Simulation summary

With transition-state theory on r²SCAN+rVV10, we obtain for the reaction Si-N + HCl → Si-Cl + H-N of one molecule with one Si-N bond in amorphous Si4O5N2 (at one 1.73 Å bond picked as typical, with the attacked Si bonded to 2 O and 2 N, and the leaving N to 3 Si at angles of 107° and 129° to the bond) (remark: not checked against measurements; a learned potential made the glass; may be several orders of magnitude too high; the attacked bond doesn't fully break; no tunnelling or back reaction) a log10 of the rate constant in s⁻¹ (once the molecule is beside the bond, 25 °C) of -18.8 and a log10 of the rate per bond in s⁻¹ (in equilibrium with the gas at 1 bar, 25 °C) of -18.9.

With RPBE + harmonic transition-state theory on rescaled rev-vdW-DF2 geometries and vibrations, we obtain for F migration toward the interior of CoAl at its Al/Co-terminated (110) facet (the most weakly bound atom of an adsorbed layer of 10.3 F atoms/nm² (7 per cell), with the others left on the surface, from its most stable site on the surface to that 2.15 to 4.3 Å deep) (remark: not checked against measurements; magnetic, but relaxed without spin; metastable, as a structure with another adatom moved lies lower; the saddle leads to a state with another adatom moved) a log10 of the rate constant in s⁻¹ (200 °C) of -30.2, a log10 of the rate constant in s⁻¹ (300 °C) of -22.8 and a log10 of the rate constant in s⁻¹ (400 °C) of -17.5.

Calculations on inward diffusion of S at the Si-terminated MnP-type RhSi(011) surface (axes b < a < c, 1.3 S atoms/nm², from its most stable site on the surface to that up to 2.15 Å deep) with RPBE + harmonic transition-state theory on rescaled rev-vdW-DF2 geometries and vibrations (remark: not checked against measurements; rough, as the saddle is mainly a motion of other atoms; the saddle leads to a state with a displaced host atom) yield a log10 of the rate constant in s⁻¹ (200 °C) of -28.5, a log10 of the rate constant in s⁻¹ (300 °C) of -21.3 and a log10 of the rate constant in s⁻¹ (400 °C) of -16.3.

With r²SCAN+rVV10 + harmonic transition-state theory on rescaled rev-vdW-DF2 geometries and vibrations, we obtain for outward diffusion of H at the TiN(100) surface (from the most stable absorbed state of H at depth 2.15–4.3 Å to that at depth ≤ 2.15 Å, at 1.4 atoms/nm², tunneling ignored) (remark: not checked against measurements) a log10 of the rate constant in s⁻¹ (200 °C) of 4.3, a log10 of the rate constant in s⁻¹ (300 °C) of 5.8 and a log10 of the rate constant in s⁻¹ (400 °C) of 7.0.

Calculations on O migration toward the interior of NiSi at its Ni/Si-terminated (010) facet (lattice setting b < a < c, most weakly held atom of the O overlayer at 5.2 × 10¹⁴ atoms/cm² (3 per cell), the remaining atoms left on the surface, initial state the most stable surface site, final state the most stable site at depth ≤ 2.15 Å) with BEEF-vdW + harmonic transition-state theory on rescaled rev-vdW-DF2 geometries and vibrations (remark: not checked against measurements; a lower route may have been missed) yield a log10 of the rate constant in s⁻¹ (200 °C) of -10.6, a log10 of the rate constant in s⁻¹ (300 °C) of -6.5 and a log10 of the rate constant in s⁻¹ (400 °C) of -3.6.

With transition-state theory on r²SCAN+rVV10, we obtain for the reaction Na-O + NH3 → Na-NH2 + H-O of one molecule with one Na-O bond in amorphous phase of Na₂Si₂O₅ (one representative site: d(Na–O) = 2.28 Å, attacked Na neighbors 5 O, leaving O neighbors 1 Si + 3 Na, ∠Na–O–X = 86°, 99°, 134° from this bond) (remark: not checked against measurements; a learned potential made the glass; other bonds change too; may be several orders of magnitude too high; the search is unsure in glasses with a metal; includes the molecule's move from another atom, where it may react more easily; no tunnelling or back reaction) a log10 of the rate constant in s⁻¹ (once the molecule is beside the bond, 25 °C) of -12.6.

Calculations on inward diffusion of B at the Si-terminated tetragonal WSi2(112) surface (1.2 B atoms/nm², from its most stable site up to 2.15 Å deep to that 2.15 to 4.3 Å deep) with BEEF-vdW + harmonic transition-state theory on rescaled rev-vdW-DF2 geometries and vibrations (remark: not checked against measurements; a lower route may have been missed; the saddle leads to a state with a displaced host atom) yield a log10 of the rate constant in s⁻¹ (200 °C) of -0.2, a log10 of the rate constant in s⁻¹ (300 °C) of 2.1 and a log10 of the rate constant in s⁻¹ (400 °C) of 3.7.

With RPBE + harmonic transition-state theory on rescaled rev-vdW-DF2 geometries and vibrations, we obtain for inward hopping of S at the Nb (110) facet (1.6 S atoms/nm², from the lowest-energy site within 2.15 Å below the surface to the lowest-energy site at a depth of 2.15–4.3 Å) (remark: not checked against measurements; a host atom moved far off its site) a log10 of the rate constant in s⁻¹ (200 °C) of -6.6, a log10 of the rate constant in s⁻¹ (300 °C) of -3.2 and a log10 of the rate constant in s⁻¹ (400 °C) of -0.8.